SiC [Pbca, orthorhombic] by G0W0@r2SCAN -> complexity factor of the holes by G0W0 1.2, hole mass by G0W0, in the lightest direction 0.46 mₑ, hole mass by G0W0, in the heaviest direction 1.43 mₑ, assured complexity factor of the holes by G0W0 1.2, assured density-of-states mass of the holes by G0W0 0.89 mₑ